NiO in R3̄m, (112̄0)-plane biaxial strain: -1.2%
functional: DFT (PBEsol)
net magnetic moment: 0.00 μB per atom

InGaCuO₄ in R3m
functional: revPBE
net magnetic moment: 0.00 μB per atom

Ba₂GdB₁₆C₂ in P4/mmm
functional: PBE+U
net magnetic moment: 0.35 μB per atom

LiCrRhO₄ in Imma
functional: r2SCAN meta-GGA
net magnetic moment: 0.29 μB per atom

CoNi2Cu in C2/m, -1% biaxial strain in the (001) plane
functional: DFT (PBEsol)
net magnetic moment: 0.68 μB per atom

PtNi₃ in P2/m, at a pressure of 4 GPa
functional: DFT (PBEsol)
net magnetic moment: 0.50 μB per atom
experimental value: Ni0.75Pt0.25 (alloy) at ambient pressure: saturation moment per atom = 0.44 μB

ScLaBiFeO₆ in R3
functional: r2SCAN meta-GGA
remark: not the ground state
net magnetic moment: 0.50 μB per atom

Co₂Zn₂Ta₂O₉ in P3̄c1
functional: PBE+U
net magnetic moment: 0.00 μB per atom